According to HISS, a Ga self-interstitial (Gaᵢ) in IGZO (InGaZnO₄) (No. 10) (cation-ordered structure, total magnetic moment 1 μB for q = +2 and 0 μB for q = +1, metastable configuration at q = +1) (remark: one charge is never the lowest (negative U); the same atoms are lower as another defect) has a mass-weighted displacement ΔQ between the charge states (+2/+1) of 1.89 amu^½ Å and a largest displacement of an atom between the charge states (+2/+1) of 0.15 Å.

At the transition-state theory on r²SCAN+rVV10 level, the reaction Mo(CO)6 → Mo(CO)5* + CO at a full inhibitor layer of 2,2,6,6-tetramethyl-3,5-heptanedione (enol) (bound by Hthd + OH* → C11H19O2* + H2O; 1.4 per nm²) on amorphous SiO₂ surface with an OH density of 4.1 nm⁻² (lateral cell area 1.45 nm², under 10 Pa of gas) (remark: not checked against measurements; an unconfirmed saddle; one patch of a glass that a learned potential made; the reference layer relaxed to a lower form; the separated products may be too high; the slab has a lower form; with estimated vibrations) shows a log10 of the net rate per site in s⁻¹, ignoring competing reactions (150 °C) of -15.5, a log10 of the net rate per site in s⁻¹, ignoring competing reactions (250 °C) of -12.6 and a log10 of the net rate per site in s⁻¹, ignoring competing reactions (350 °C) of -10.6.